Computed values

gaseous Sb(SiH3)⁺ (doublet, cation of: (silyl)antimony) was studied in ωB97X-D3(BJ), where its antimony–silicon distance equals 2.557 Å.
gaseous Sb(SiMe3)2 (name: bis(trimethylsilyl)antimony) was studied in ωB97X-D3(BJ), where its Sb–Si distance (center to ligand) equals 2.534 Å and its silicon–antimony–silicon angle equals 96 deg.
gaseous Sb(SiH3)2⁺ (singlet, cation of: bis(silyl)antimony) was studied in ωB97X-D3(BJ), where its Sb–Si distance (center to ligand) equals 2.556 Å and its silicon–antimony–silicon angle equals 88 deg.
gaseous Sb(SiMe3)3 (name: tris(trimethylsilyl)antimony) was studied in ωB97X-D3(BJ), where its Sb–Si distance (center to ligand) equals 2.523 Å and its silicon–antimony–silicon angle equals 98 deg.